Simulation summary

compound, case, theory, result
"reaction intermediate of TiF4 + Al(CH3)2Cl → TiClF3 + Al(CH3)2F (ligand exchange, gas phase)", "singlet state, old and new bonds both present", ωB97X-D3(BJ), "S_rel (298 K, 1 bar, separated reactants as zero) -165.6 J/(mol K); net Hirshfeld charge on the first reactant moiety -0.09 e"
product-side complex on the gas-phase ligand-exchange pathway from ZnCl2 + AlI3 to ZnClI + AlClI2, calculated as a singlet, ωB97X-D3(BJ), "S_rel (298 K, 1 bar, separated reactants as zero) -151.4 J/(mol K); internuclear distance R(Zn–I) of the additional bond between the two reactant fragments 2.67 Å; Zn–I Mayer BO (additional inter-reactant bond) 0.61; internuclear distance R(Cl–Al) of the additional bond between the two reactant fragments 2.18 Å; Cl–Al Mayer BO (additional inter-reactant bond) 0.86; net Hirshfeld charge on the first reactant moiety 0.10 e"